Computed values

According to PET-OMat-S (machine-learned potential), Co$_2$FeNi (P-6m2, #187) has an elastic stiffness c44 of 69.47 GPa, a Poisson's ratio (Voigt–Reuss–Hill average) of 0.273, a polycrystalline longitudinal sound velocity of 5.353 km s⁻¹, an isotropic aggregate V$_S$ of 2.991 km s⁻¹ and a θ$_D$ from the mean sound velocity of 448.8 K. According to r²SCAN, Al$_3$N$_8$Sc$_5$ (R-3m, #166) (-3% strain applied along the [1-100] axis) has an average lateral strain of 0.680 %. According to GGA-PBE, epsilon-NTi$_2$ has a density of states N(E) averaged over approximately E$_F$ ± 0.2 eV of 0.501 states/eV per atom, a Drude plasma energy ħω_p averaged over directions of 3.783 eV, an in-plane Drude plasma frequency of 3.054 eV, an intraband plasma energy for polarisation parallel to the c axis of 4.928 eV, a direction-averaged resistivity scaling figure of merit (ρ$_{0λ}$) of 13.06 10⁻¹⁶ Ω m² and a ρλ perpendicular to the c-axis of 20.37 10⁻¹⁶ Ω m². According to HSE, MoS$_4$Se$_4$W$_3$ (P-6m2, #187) has a theoretical bandgap of 0.97 eV.